Formula, Functional, Density of states within about 0.4 eV of the Fermi level [states/eV per atom]
Bf-titanium monoboride, MS-PBEl, 0.527